DFT results

Calculations on Fe_W (site 2 of 4) in trigonal W4SeTe7 (P3m1) (1/12 substitution) with optB88-vdW yield a net spin moment of the cell of 2 μB and a largest spin moment on one atom of 1.657 μB.

With r²SCAN+D3(BJ), we obtain for Sb_Si in hexagonal Ge3Si3N8 (P-6) (1/6 substitution) (remark: doubtful) a net spin moment of the cell of 0.500 μB and a largest spin moment on one atom of 0.088 μB.